compound & space group & case & method & remark & result \\
\hline
Mo(110) surface with a 1/2 ML (2×1) oxygen overlayer in threefold sites & - & C atom (in C9H17HfN2; bonded to H, 2 C and Hf; one of 5 alike) of reacted HfCp(NMe2)3 (split into C9H17HfN2 (on Mo and O) and C2H6N (on Mo)), coverage 0.89 × 10¹⁴ cm⁻² & r2SCAN on r2SCAN+rVV10 geometries & other products may be lower & Bader effective charge of carbon in the ground state -0.13 e; Bader charge on C in the core-hole state, including the charge of the hole -1.29 e; adsorbate Bader electron gain in the core-hole state (overstates charge transfer) 0.57; max–min spread in initial-state C 1s chemical shifts among like atoms 0.13 eV \\
tetragonal (P42/nmc) HfO2 with La on 3.12% of the cation sites, Sc on 3.12% of the cation sites and compensating vacancies on 1.56% of the O sites & - & stress-free, one quasi-random Hf30LaScO63 cell & r²SCAN & not checked against measurements; the tetragonal cell is distorted, and is tetragonal only on average & smallest pseudocubic lattice constant 5.093 Å; median of the three pseudocubic lattice parameters 5.097 Å; largest pseudocubic lattice parameter 5.179 Å \\
CH3N(CH3)CH2CN(CH3)CH3 adsorbed on Co(0001) & - & - & r2SCAN+rVV10//rev-vdW-DF2 & the same calculation in rev-vdW-DF2 missed its lab check & formation energy (gas-phase references: CH$_{4}$, NH$_{3}$, H$_{2}$) 5.74 eV \\
B in place of one Si atom in the top plane of the Mo/Si-terminated tetragonal MoSi2(110) surface & - & off-site relaxation of B & rev-vdW-DF2 & - & height h of B above the top atoms of the bare surface -0.98 Å; off-center displacement of B 1.62 Å; distance from the boron atom to its nearest silicon neighbor 2.00 Å; distance from the boron atom to its nearest molybdenum neighbor 2.30 Å; net Bader charge of B -1.38 e; maximum host-atom displacement 0.39 Å \\
gas-phase reaction SiCl(CH3)3 + cyclo[CH2SiH2CH2SiH2] → Si(CH3)3(CH2SiH2CH2SiH2Cl) & - & second reactant: a molecular model of a carbosilane ring of two Si; surface modeled: a low-k organosilicate & r2SCAN-D4//ωB97X-D3(BJ) & not checked against measurements & ΔH$_{rxn}$ at 298 K -74.6 kJ/mol \\
Mn diffusion in bulk fcc Cu & - & - & RPBE & the same calculation in r2SCAN missed its lab check & diffusion barrier of the Mn_CuV_Cu pair 0.65 eV \\
the aqueous reaction Si(OH)2(NH2)(OSiH3) + H2O → Si(OH)3(NH2) + SiH3(OH) & - & undissociated molecules at 1 mol/L in pure water, no explicit solvent & ωB97M-V/C-PCM//B3LYP-D4 & checked against only a few measurements & Gibbs free energy of reaction at 25 °C 5.9 kJ/mol \\
o-phase Hf$_{0.5}$Zr$_{0.5}$O$_{2}$(100) on an amorphous SiO$_{2}$ layer & - & O vacancy (charge 0; 2.1 Å into the amorphous SiO2 from the interface; nearest its centre are Si at 1.3 Å, Si at 1.4 Å and O at 2.1 Å) in a stack & PBEsol on HSE06 geometries & atoms' shifts narrowly missed their lab check; one small model of the interface; the alloy is an ordered stand-in & defect-induced chemical shift of the hafnium 4f binding energy (initial state, one atom, lower-valued of 2 environments at 4.2 Å from the defect centre) 0.03 eV; defect-induced ΔE$_{B}$(Hf 4f) (initial state, one atom 4.2 Å from the defect center, higher of 2 distinct values there) 0.10 eV; defect-induced O 1s BE shift without final-state effects (mean of 2 atoms 4.3 Å from the defect center) -0.01 eV \\
interstitial hydrogen near the interface between amorphous SiO$_{2}$ and the underlying amorphous InGaZnO$_{4}$ & - & d = 0.9 Å from interface 1 into a-InGaZnO$_{4}$, bonding: 1 O (q = +1), 2 Ga (q = -1) & r²SCAN & one site in one model; one charge is only metastable; the same calculation in HSE06 missed its lab check & thermodynamic charge-state transition energy (+1/0) measured from the valence band top of amorphous InGaZnO$_{4}$ 4.64 eV; thermodynamic charge-state transition energy (+1/-1) measured from the valence band top of amorphous InGaZnO$_{4}$ 2.74 eV \\
isolated slab of 4 cation layers cleaved from bulk rutile SnO$_{2}$ (P42/mnm) along the (110) plane & - & ε$_{xx}$ = ε$_{yy}$ = -2%, clean slab & r2SCAN on r2SCAN+rVV10 geometries & not checked against measurements & γ$_{surf}$ (mean of both faces, relative to the equally strained crystal) 1.28 J/m^2; energy relative to the bulk rutile (P42/mnm) phase without strain 476.4 meV per cation; energy of the equally strained crystal that it was cut from relative to the bulk rutile (P42/mnm) phase without strain 62.9 meV per cation; absolute vacuum-level difference between the two surfaces 0.01 eV \\
clean W(110) & - & reaction MoO2Cl2 → MoO2Cl* + Cl* at a full inhibitor layer of bis(dimethylamino)dimethylsilane (bound by SiMe2(NMe2)2 → SiC4H12N* + C2H6N*; 1.3 per nm²), 1.48 nm² supercell, gas pressure 10 Pa & transition-state theory on rev-vdW-DF2//r2SCAN+rVV10 & not checked against measurements; an upper limit; other bonds change too; with estimated vibrations & log10 of the net rate per site in s⁻¹ at 250 °C, for this reaction in the absence of competing ones 4.2; log10 of the net rate per site in s⁻¹ at 400 °C, for this reaction in the absence of competing ones 4.2; log10 of the net rate per site in s⁻¹ at 550 °C, for this reaction in the absence of competing ones 4.1 \\
amorphous Ga-Zn oxide (Ga:Zn = 1:2) & - & Ga atom (bonded to 4 O; 3.49 Å from the defect) at interstitial H (charge -1; as a hydroxyl; nearest metals Ga at 2.4 Å, Zn at 2.5 Å, Zn at 2.5 Å, Zn at 2.6 Å and Zn at 3.0 Å) & r²SCAN & not checked against measurements; a learned potential made the glass; it may ionize in a larger cell; metals trap two of the electrons, and in HSE06 such forms are almost never as stable as charge +1; without the cell's charged background, about 0.2 eV higher per unit of positive charge; with the core hole its sign may differ & Ga 1s binding energy shift without final-state effects, relative to the Ga average in the defect-free film 0.08 eV; Ga 1s BE shift (initial state only, same atom, defective minus pristine) -0.11 eV \\
cyclo[C(CH$_{2}$)CHCHCHCH]* on Ir(211) & - & - & RPBE//rev-vdW-DF2 & the same calculation in rev-vdW-DF2 missed its lab check on binding energies & harmonic Gibbs free energy of adsorption at 10 Pa and 200 °C -1.02 eV; harmonic Gibbs free energy of adsorption at 10 Pa and 300 °C -0.72 eV; harmonic Gibbs free energy of adsorption at 10 Pa and 400 °C -0.43 eV \\
HfO$_{2}$ (amorphous, 6.7 surface OH per nm²) & - & C atom (bonded to 3 H and C; one of 2 alike) of intact adsorbed AlMe2(OiPr), coverage 0.84 × 10¹⁴ cm⁻² & r2SCAN on r2SCAN+rVV10 geometries & one small patch, and a learned potential made the glass & Bader effective charge of carbon in the ground state 0.00 e; Bader charge on C in the core-hole state, including the charge of the hole -1.09 e; adsorbate Bader electron gain in the core-hole state (overstates charge transfer) 0.11; max–min spread in initial-state C 1s chemical shifts among like atoms 0.09 eV \\
C & Fd-3m & Tc on C's site, in its lowest form at each charge & HSE & - & V$_{rel}$ (q = -1, E$_{F}$ = VBM) 13.1 Å^3; relaxation volume at charge -1, Fermi level at the bottom of the conduction band 12.3 Å^3; biaxial strain coefficient of the formation energy ((001) plane, tensile strain positive) in charge state -1, Fermi energy at the valence-band maximum -678 meV/%; strain coefficient of the formation energy for uniaxial stress along [110], tension positive, charge state q = -1, E$_{F}$ = VBM -336 meV/% \\
alpha-aluminium oxide & R$\bar{3}$c, No. 167 & point defect H$_\text{O}$, charge state -1, off-site H (interstitial–vacancy-like), free-carrier scattering neglected, directionally averaged & PBEsol (partly with r2SCAN force constants) + T-matrix and Boltzmann transport & the same calculation in r2SCAN missed its lab check on dopants that give free carriers; the defect's scattering is probably a little low & defect density threshold for 10% suppression of κ$_{ph}$ at T = 300 K 3.2e+19 per cm³; defect density threshold for 50% suppression of κ$_{ph}$ at T = 300 K 4.8e+20 per cm³ \\